Computed values

formula  space group  case  theory  near-Fermi-level density of states (DOS, window half-width ≈ 0.4 eV) [states/eV per atom]
Co3Ti3Ge2Si  P-6  As dopant on a Ge site (AsGe) (next to 3 Co and 6 Ti), As doping level: 16.7%  revPBE  0.754